- zinc-blende AlP (space group F-43m): HSE06@PBE calculated smallest valence-to-conduction band gap at the same k-point 4.165 eV [experiment: smallest direct gap = 3.63 eV (zincblende, 4 K, optical)]